When TlGdW2O8 in P-3m1 is calculated with r2SCAN, the effective density of states for holes at room temperature is 2.3e+20 per cm³, the VB1–VB2 splitting in the spin channel of the VBM is 0.13 eV and the ΔE to VB top of opposite spin is 0.06 eV.